Calculated properties

chalcopyrite CdGeP2 (space group I-42d), start: r²SCAN
functional: derived from G0W0@r2SCAN
distance of the one-shot GW band gap from 1.7 eV: 0.05 eV